[rev-vdW-DF2] bilayer of MoSSe (S-Mo-Se from the bottom) on MoSSe (Se-Mo-S from the bottom) in AbA CbC stacking, stacking listed bottom to top, anions in uppercase (remark: not checked against measurements): interlayer shear mode of rigid layers = 17.9 cm-1, interlayer breathing mode of rigid layers = 30.8 cm-1